Relaxed structures from a DFT study of interstitial H at the Te core of the 30° Shockley partial in CdTe (F-43m)

They can include metastable forms and reference structures, such as a clean host or a free molecule. Learned potentials proposed many of the starting structures, and made any amorphous part.

The defect in the dipole's cell (Cd288HTe288, charge +2, net moment 1 μB), relaxed in r2SCAN:
577
Lattice="24.8616 -22.7179 1.0841 23.4425 22.7179 -1.3517 0 0 18.5481" pbc="T T T"
Te 14.401 10.832 -0.662
Cd 33.163 11.812 -0.675
Te 30.5 10.857 -0.556
Te 19.796 7.049 -0.485
Te 27.874 7.069 -0.457
Cd 30.532 8.03 -0.533
Te 22.467 10.835 -0.487
Cd 17.087 11.771 -0.55
Cd 25.144 11.788 -0.491
Te 17.119 14.629 -0.55
Te 25.159 14.629 -0.466
Cd 19.812 15.561 -0.473
Cd 27.834 15.588 -0.514
Cd 27.947 4.239 -0.36
Cd 22.479 7.992 -0.448
Te 19.878 18.411 -0.391
Te 27.878 18.427 -0.427
Cd 22.57 19.376 -0.374
Te 30.864 -0.515 -0.135
Cd 25.491 0.458 -0.146
Cd 33.477 0.508 -0.138
Cd 31.095 -3.353 0.104
Te 33.912 -8.044 0.243
Te 36.616 -4.206 0.201
Te 17.758 -8.038 0.333
Cd 36.594 -7.089 0.323
Cd 14.993 -3.361 0.313
Cd 12.405 -7.242 0.569
Te 12.384 -4.428 0.616
Cd 39.327 -3.381 0.606
Te 9.708 -8.086 0.724
Cd 7.107 -3.332 0.835
Te 39.595 -0.505 0.91
Te 47.602 -0.498 0.854
Cd 44.951 0.471 0.916
Te 7.254 -0.485 0.977
Cd 4.598 0.504 1.071
Te 4.9 3.324 1.337
Cd 39.955 4.369 1.322
Cd 7.614 4.247 1.377
Te 39.931 7.171 1.403
Te 7.67 7.09 1.461
Cd 37.23 0.752 1.565
Te 37.253 3.507 1.637
Cd 10.383 7.967 1.601
Cd 34.534 8.104 1.625
Te 34.527 10.916 1.637
Cd 13.063 11.801 1.646
Te 13.127 3.2 1.683
Te 15.762 7.055 1.749
Cd 15.798 4.208 1.838
Te 31.894 7.1 1.783
Cd 18.45 7.991 1.83
Te 18.44 10.841 1.776
Te 26.483 10.84 1.827
Cd 21.125 11.779 1.829
Cd 29.153 11.787 1.77
Te 21.149 14.626 1.845
Te 29.14 14.619 1.803
Te 21.24 3.288 1.937
Cd 31.93 4.279 1.867
Te 23.843 7.06 1.875
Cd 26.515 8.005 1.86
Cd 23.831 15.578 1.856
Te 23.888 18.422 1.939
Cd 26.566 19.396 1.902
Te 29.301 3.282 1.965
Cd 23.919 4.223 1.969
Te 18.744 -0.488 2.146
Cd 21.424 0.458 2.134
Te 26.852 -0.5 2.177
Te 34.863 -0.504 2.192
Cd 13.635 0.438 2.24
Cd 29.506 0.457 2.166
Cd 24.408 -18.444 2.443
Te 24.37 -4.261 2.369
Te 32.49 -4.268 2.437
Cd 18.998 -3.312 2.417
Cd 27.044 -3.332 2.365
Te 21.725 -19.419 2.513
Te 24.474 -15.609 2.527
Cd 27.158 -14.659 2.505
Te 27.177 -11.818 2.523
Cd 29.861 -10.885 2.543
Te 21.779 -8.031 2.531
Te 29.849 -8.038 2.492
Cd 24.455 -7.097 2.476
Cd 35.18 -3.371 2.483
Cd 19.175 -14.621 2.619
Te 35.25 -11.886 2.638
Cd 21.823 -10.863 2.563
Cd 32.536 -7.128 2.55
Te 16.354 -4.299 2.601
Te 19.144 -11.8 2.658
Te 37.941 -8.048 2.656
Cd 16.411 -7.129 2.662
Cd 13.772 -10.901 2.841
Te 13.751 -8.083 2.899
Cd 40.639 -7.15 2.85
Te 40.696 -4.284 2.923
Cd 11.055 -3.571 2.942
Cd 43.411 -3.363 3.013
Te 11.05 -0.676 3.03
Cd 8.367 -7.171 3.057
Te 8.357 -4.342 3.148
Te 43.601 -0.515 3.224
Cd 40.987 0.512 3.235
Cd 8.44 0.548 3.334
Te 3.288 -0.48 3.39
Cd 0.631 0.481 3.447
Te 41.191 3.315 3.624
Te 8.976 3.308 3.706
Cd 38.591 8.098 3.737
Te 11.714 7.009 3.945
Te 35.903 7.202 3.934
Cd 11.739 4.144 3.961
Cd 35.856 4.405 3.969
Te 14.403 10.846 3.979
Cd 33.174 11.834 3.967
Cd 14.396 7.983 4.06
Cd 30.537 8.039 4.105
Te 30.512 10.866 4.082
Cd 17.091 11.778 4.089
Cd 25.152 11.796 4.149
Te 17.121 14.635 4.088
Cd 27.833 15.593 4.132
Te 17.219 3.297 4.175
Te 33.283 3.314 4.193
Te 19.821 7.077 4.158
Te 27.879 7.073 4.179
Cd 22.503 8.01 4.193
Te 22.475 10.85 4.15
Te 25.159 14.635 4.173
Cd 19.814 15.564 4.165
Te 19.878 18.414 4.247
Te 27.869 18.431 4.213
Te 25.291 3.289 4.296
Cd 19.899 4.238 4.255
Cd 27.949 4.243 4.275
Cd 22.571 19.377 4.266
Te 22.819 -0.484 4.454
Te 30.863 -0.512 4.499
Cd 17.519 0.485 4.519
Cd 25.485 0.46 4.472
Cd 33.476 0.51 4.499
Te 14.875 -0.513 4.61
Cd 28.415 -18.442 4.74
Te 20.346 -4.255 4.737
Te 28.414 -4.266 4.694
Cd 31.094 -3.35 4.739
Cd 23.013 -3.312 4.677
H 11.359 -0.633 4.673
Te 25.725 -19.405 4.755
Cd 20.433 -18.435 4.838
Te 28.494 -15.603 4.82
Cd 25.833 -10.875 4.84
Te 25.804 -8.036 4.798
Cd 20.431 -7.089 4.847
Cd 28.484 -7.109 4.803
Te 36.618 -4.205 4.837
Te 20.473 -15.607 4.929
Cd 23.153 -14.651 4.851
Cd 31.186 -14.667 4.856
Te 23.154 -11.816 4.878
Te 31.215 -11.82 4.864
Cd 33.912 -10.911 4.945
Te 33.914 -8.046 4.877
Cd 15.009 -3.344 4.909
Cd 17.803 -10.871 4.987
Te 17.765 -8.046 4.975
Cd 36.594 -7.088 4.958
Te 15.126 -11.806 5.149
Cd 12.404 -7.145 5.227
Cd 39.329 -3.381 5.243
Te 12.377 -4.319 5.293
Te 9.724 -8.063 5.366
Cd 7.101 -3.332 5.497
Te 39.599 -0.504 5.55
Te 47.599 -0.496 5.493
Te 7.236 -0.489 5.648
Cd 44.948 0.471 5.552
Cd 4.594 0.504 5.727
Te 4.892 3.329 5.97
Cd 7.6 4.269 6.014
Cd 39.957 4.368 5.96
Te 39.935 7.17 6.041
Te 7.663 7.112 6.095
Cd 37.233 0.752 6.204
Te 13.144 3.258 6.319
Te 37.255 3.507 6.275
Cd 10.375 7.989 6.254
Cd 34.536 8.113 6.262
Te 34.532 10.926 6.277
Cd 13.064 11.815 6.285
Te 15.773 7.065 6.39
Te 31.897 7.106 6.421
Te 18.446 10.854 6.415
Cd 29.169 11.811 6.406
Te 29.165 14.643 6.44
Cd 15.833 4.214 6.478
Cd 31.931 4.284 6.504
Te 23.865 7.08 6.515
Cd 18.456 8.005 6.469
Cd 26.535 8.024 6.498
Te 26.5 10.858 6.464
Cd 21.131 11.787 6.468
Te 21.152 14.633 6.484
Cd 23.833 15.584 6.497
Cd 26.569 19.399 6.548
Te 21.28 3.306 6.584
Te 29.302 3.286 6.601
Cd 23.95 4.246 6.611
Te 23.89 18.426 6.58
Te 18.88 -0.479 6.821
Te 26.846 -0.493 6.804
Te 34.863 -0.502 6.829
Cd 13.4 0.455 6.82
Cd 21.531 0.479 6.787
Cd 29.501 0.46 6.799
Te 24.369 -4.255 7.002
Cd 27.043 -3.325 7.001
Te 21.722 -19.418 7.148
Cd 24.404 -18.442 7.078
Cd 27.158 -14.655 7.139
Te 29.849 -8.035 7.127
Cd 24.455 -7.092 7.113
Te 32.489 -4.263 7.072
Cd 35.18 -3.369 7.119
Cd 19.004 -3.31 7.056
Te 24.475 -15.607 7.163
Te 27.177 -11.814 7.158
Cd 21.826 -10.858 7.201
Cd 29.862 -10.882 7.176
Te 21.779 -8.026 7.166
Cd 32.535 -7.123 7.181
Te 16.355 -4.282 7.221
Cd 19.179 -14.622 7.258
Te 35.249 -11.866 7.277
Te 19.149 -11.802 7.298
Te 37.943 -8.037 7.293
Cd 16.417 -7.106 7.293
Cd 13.771 -10.872 7.473
Te 13.752 -8.053 7.532
Cd 40.643 -7.143 7.488
Te 40.7 -4.279 7.561
Cd 11.044 -3.276 7.601
Cd 8.391 -7.121 7.698
Cd 43.415 -3.359 7.653
Te 8.403 -4.298 7.79
Te 43.61 -0.512 7.867
Cd 8.637 0.524 7.917
Cd 40.994 0.511 7.874
Te 3.276 -0.476 8.04
Te 11.167 -0.558 8.111
Cd 0.622 0.484 8.09
Te 8.961 3.335 8.329
Te 41.195 3.315 8.261
Cd 38.591 8.104 8.369
Cd 11.712 4.144 8.594
Cd 35.856 4.409 8.606
Te 11.716 7.021 8.58
Te 35.904 7.205 8.571
Te 14.406 10.857 8.615
Cd 33.178 11.85 8.605
Cd 14.394 7.996 8.693
Cd 30.545 8.051 8.743
Te 30.518 10.878 8.72
Cd 17.094 11.787 8.728
Te 17.125 14.643 8.727
Te 17.242 3.3 8.814
Te 33.282 3.317 8.83
Te 19.833 7.089 8.794
Te 27.888 7.084 8.819
Cd 22.513 8.022 8.83
Te 22.485 10.862 8.788
Cd 25.163 11.808 8.785
Te 25.174 14.647 8.81
Cd 19.818 15.57 8.805
Cd 27.848 15.61 8.765
Te 25.307 3.297 8.94
Cd 19.914 4.25 8.89
Cd 27.962 4.253 8.915
Te 19.885 18.42 8.887
Te 27.897 18.447 8.851
Cd 22.578 19.382 8.908
Te 14.969 -0.528 9.09
Te 22.861 -0.478 9.123
Te 30.858 -0.51 9.135
Cd 25.519 0.468 9.124
Cd 33.471 0.511 9.134
Cd 17.578 0.485 9.152
Te 28.412 -4.264 9.331
Cd 23.021 -3.31 9.317
Te 25.719 -19.402 9.391
Cd 28.408 -18.437 9.371
Te 25.805 -8.033 9.435
Cd 28.485 -7.108 9.441
Te 20.356 -4.254 9.376
Cd 31.093 -3.349 9.376
Cd 20.437 -18.435 9.478
Te 28.49 -15.598 9.455
Cd 31.178 -14.656 9.491
Cd 23.159 -14.65 9.49
Te 23.157 -11.815 9.516
Te 31.213 -11.809 9.5
Cd 25.837 -10.874 9.479
Te 33.912 -8.028 9.512
Cd 20.433 -7.086 9.486
Te 36.618 -4.2 9.474
Cd 15.005 -3.326 9.547
Te 20.478 -15.606 9.568
Cd 17.804 -10.863 9.622
Cd 33.905 -10.889 9.578
Te 17.767 -8.039 9.607
Cd 36.596 -7.081 9.596
Te 15.127 -11.799 9.776
Cd 12.414 -7.107 9.868
Te 12.373 -4.297 9.912
Cd 39.329 -3.378 9.88
Te 9.738 -8.048 10.002
Cd 7.124 -3.275 10.119
Te 47.615 -0.492 10.148
Te 39.596 -0.502 10.185
Te 7.253 -0.439 10.242
Cd 44.962 0.471 10.198
Cd 4.607 0.506 10.364
Te 4.88 3.337 10.603
Cd 7.583 4.282 10.626
Cd 39.958 4.368 10.594
Te 7.656 7.125 10.729
Te 39.936 7.17 10.671
Cd 37.229 0.753 10.837
Te 13.133 3.231 10.931
Te 37.255 3.508 10.91
Cd 10.359 8.025 10.86
Cd 34.538 8.116 10.899
Te 34.533 10.929 10.913
Cd 13.068 11.818 10.923
Te 15.772 7.068 11.019
Cd 29.175 11.825 11.042
Cd 15.801 4.215 11.082
Cd 31.933 4.287 11.143
Te 31.899 7.109 11.06
Cd 18.457 8.006 11.101
Cd 26.537 8.032 11.136
Te 18.449 10.856 11.051
Te 26.506 10.867 11.102
Cd 21.133 11.791 11.104
Te 21.159 14.638 11.122
Te 29.179 14.658 11.074
Cd 23.842 15.589 11.132
Te 21.284 3.308 11.223
Te 29.306 3.288 11.242
Cd 23.952 4.25 11.249
Te 23.867 7.085 11.154
Te 23.907 18.432 11.218
Cd 26.588 19.406 11.181
Cd 13.522 0.39 11.285
Cd 21.533 0.482 11.438
Cd 29.509 0.462 11.444
Te 18.887 -0.479 11.482
Te 26.856 -0.492 11.46
Te 34.859 -0.502 11.464
Te 24.371 -4.255 11.645
Cd 27.045 -3.326 11.641
Cd 24.41 -18.443 11.72
Te 32.488 -4.264 11.71
Cd 19.01 -3.31 11.693
Te 21.726 -19.417 11.789
Te 24.479 -15.607 11.804
Cd 27.164 -14.658 11.783
Te 27.18 -11.816 11.798
Cd 21.826 -10.858 11.837
Cd 29.865 -10.884 11.82
Te 21.78 -8.027 11.804
Te 29.849 -8.036 11.766
Cd 24.455 -7.091 11.751
Cd 32.536 -7.125 11.825
Cd 35.178 -3.369 11.756
Cd 19.179 -14.618 11.894
Te 19.148 -11.797 11.934
Te 35.244 -11.838 11.909
Te 37.944 -8.033 11.931
Cd 16.425 -7.1 11.93
Te 16.365 -4.28 11.85
Cd 13.774 -10.878 12.105
Cd 40.643 -7.141 12.127
Te 13.764 -8.061 12.157
Te 40.699 -4.277 12.199
Cd 8.403 -7.09 12.322
Cd 43.414 -3.359 12.29
Cd 11.111 -3.294 12.265
Te 8.437 -4.261 12.411
Te 43.602 -0.512 12.5
Cd 40.988 0.515 12.509
Cd 8.554 0.561 12.55
Te 11.16 -0.482 12.593
Te 3.327 -0.471 12.703
Cd 0.663 0.48 12.742
Te 41.193 3.317 12.899
Te 8.952 3.356 12.946
Cd 38.595 8.094 13.003
Cd 11.7 4.225 13.166
Cd 35.857 4.406 13.241
Te 11.703 7.074 13.191
Te 35.905 7.202 13.205
Cd 33.175 11.85 13.239
Cd 14.4 7.992 13.325
Te 14.408 10.854 13.253
Te 17.224 3.305 13.425
Te 19.822 7.086 13.431
Cd 30.541 8.05 13.38
Te 22.482 10.859 13.425
Te 30.516 10.878 13.356
Cd 17.095 11.782 13.366
Cd 25.159 11.807 13.421
Te 17.124 14.639 13.364
Te 25.177 14.647 13.447
Cd 19.817 15.566 13.44
Cd 27.853 15.61 13.4
Te 33.284 3.314 13.467
Cd 19.901 4.249 13.52
Te 27.884 7.081 13.457
Cd 22.504 8.019 13.466
Te 19.882 18.416 13.522
Te 27.913 18.449 13.488
Cd 22.575 19.377 13.539
Te 25.299 3.293 13.581
Cd 27.955 4.25 13.554
Te 14.922 -0.509 13.73
Te 22.846 -0.481 13.782
Te 30.863 -0.512 13.777
Cd 17.534 0.501 13.777
Cd 25.506 0.465 13.771
Cd 33.476 0.509 13.773
Te 25.729 -19.403 14.033
Cd 28.419 -18.442 14.016
Te 20.352 -4.257 14.02
Te 28.414 -4.267 13.969
Cd 31.094 -3.351 14.015
Cd 23.017 -3.313 13.959
Cd 20.436 -18.434 14.115
Te 28.499 -15.602 14.101
Cd 31.191 -14.667 14.143
Cd 23.156 -14.65 14.126
Te 31.216 -11.818 14.145
Cd 25.836 -10.876 14.116
Te 25.805 -8.036 14.073
Cd 20.433 -7.088 14.125
Cd 28.485 -7.11 14.079
Te 36.616 -4.202 14.111
Te 20.475 -15.605 14.204
Te 23.155 -11.815 14.153
Cd 33.91 -10.904 14.232
Te 17.765 -8.035 14.249
Te 33.912 -8.039 14.155
Cd 36.594 -7.084 14.235
Cd 15.031 -3.293 14.167
Cd 17.804 -10.86 14.26
Te 15.131 -11.809 14.405
Cd 12.414 -7.14 14.485
Te 12.412 -4.322 14.548
Cd 39.327 -3.379 14.517
Te 9.731 -8.045 14.631
Cd 7.145 -3.295 14.744
Te 39.596 -0.503 14.822
Te 47.601 -0.496 14.769
Cd 44.951 0.474 14.828
Te 7.364 -0.457 14.943
Cd 12.532 0.375 14.988
Cd 4.689 0.492 15.029
Te 4.904 3.326 15.247
Cd 39.957 4.369 15.233
Cd 7.61 4.257 15.277
Te 39.933 7.171 15.313
Te 7.671 7.1 15.382
Cd 37.231 0.753 15.477
Te 13.031 3.189 15.474
Te 37.255 3.508 15.547
Cd 10.383 7.977 15.536
Cd 34.535 8.106 15.532
Te 34.53 10.919 15.544
Cd 13.063 11.809 15.56
Cd 15.741 4.126 15.69
Te 15.737 7 15.651
Te 31.895 7.102 15.694
Cd 18.417 7.967 15.737
Te 18.433 10.823 15.688
Te 26.498 10.858 15.738
Cd 21.116 11.77 15.741
Cd 29.168 11.818 15.678
Te 29.177 14.652 15.712
Cd 31.931 4.281 15.778
Te 23.854 7.072 15.79
Cd 26.525 8.022 15.772
Te 21.148 14.619 15.758
Cd 23.83 15.575 15.767
Cd 26.573 19.39 15.809
Te 21.255 3.295 15.859
Te 29.302 3.283 15.878
Cd 23.929 4.236 15.886
Te 23.894 18.419 15.851
Te 18.819 -0.496 16.115
Te 26.853 -0.497 16.099
Te 34.863 -0.504 16.103
Cd 21.481 0.47 16.083
Cd 29.506 0.458 16.082
Te 24.372 -4.261 16.282
Te 32.489 -4.267 16.348
Cd 18.992 -3.331 16.333
Cd 27.046 -3.331 16.278
Te 21.726 -19.417 16.425
Cd 24.411 -18.444 16.356
Te 24.476 -15.609 16.439
Cd 27.16 -14.658 16.418
Te 27.178 -11.817 16.435
Te 21.778 -8.029 16.444
Te 29.849 -8.039 16.404
Cd 24.454 -7.097 16.389
Cd 35.179 -3.371 16.394
Cd 19.177 -14.62 16.531
Cd 21.824 -10.86 16.475
Cd 29.863 -10.887 16.458
Cd 32.535 -7.126 16.462
Te 16.335 -4.269 16.505
Te 35.249 -11.875 16.559
Te 19.146 -11.799 16.571
Te 37.942 -8.042 16.568
Cd 16.416 -7.091 16.567
Cd 13.777 -10.904 16.734
Te 13.764 -8.088 16.778
Cd 40.64 -7.146 16.763
Te 40.697 -4.281 16.835
Cd 43.411 -3.361 16.925
Cd 11.118 -3.343 16.874
Cd 8.405 -7.105 16.963
Te 8.44 -4.271 17.055
Te 43.602 -0.514 17.135
Cd 40.988 0.513 17.147
Te 3.29 -0.484 17.298
Cd 8.708 0.483 17.286
Te 11.405 -0.575 17.356
Cd 0.633 0.485 17.358
Te 41.192 3.316 17.536
Te 8.973 3.294 17.607
Cd 38.591 8.098 17.644
Cd 11.73 4.077 17.823
Te 35.902 7.202 17.843
Cd 35.855 4.406 17.879
Te 11.724 6.962 17.853
Cd 14.392 7.969 17.956
Te 17.148 3.268 18.066
Te 33.283 3.313 18.104
Te 25.289 3.285 18.212
Cd 19.846 4.203 18.152
Cd 17.362 0.45 18.349
Te 14.67 -0.597 18.414
Te 22.827 -0.491 18.406
Te 28.415 -4.269 18.607
Cd 23.015 -3.322 18.592
Te 25.731 -19.403 18.669
Cd 28.424 -18.445 18.65
Te 28.495 -15.605 18.734
Te 25.805 -8.038 18.71
Cd 28.485 -7.112 18.715
Te 20.347 -4.261 18.656
Cd 20.435 -18.435 18.751
Te 20.473 -15.607 18.841
Cd 23.154 -14.652 18.762
Cd 31.186 -14.67 18.776
Te 23.154 -11.817 18.79
Te 31.215 -11.823 18.781
Cd 25.834 -10.877 18.753
Cd 20.429 -7.093 18.765
Cd 17.799 -10.864 18.894
Cd 33.91 -10.907 18.864
Te 15.123 -11.805 19.052
